First-principles data

vanadium oxide (VO) (space group Pmmn, orthorhombic) was studied in r2SCAN+U, where its μ_0M equals 0.00 T and its energetic preference for ferromagnetism over the lowest-lying alternative ordering equals -329 meV per magnetic atom. Within r2SCAN+U, zircon GdVO4 is found to have a μ_0M of 0.00 T and an energetic preference for ferromagnetism over the lowest-lying alternative ordering of -1 meV per magnetic atom.